Within PBEsol on HSE06 geometries, a complex of a calcium-for-yttrium substitution and a fluorine-for-oxygen substitution in cubic O$_{3}$Y$_{2}$ (space group Ia$\bar{3}$) (charge -1, spin 1/2, on the Y site with 6 O at a mean 2.28 Å, about C1 symmetry, nucleus: Y with 6 O at 2.27 to 2.34 Å, 3.83 Å from the atom with the most spin) (remark: hardly checked against measurements for such a metal; the orbital term is left out, and may be large; the isotropic part lacks core polarization) is found to have an A$_{iso}$(⁸⁹Y) of -31.9 MHz and a ⁸⁹Y dipolar hyperfine coupling constant T (A∥ = A$_{iso}$ + 2T) of -1.26 MHz.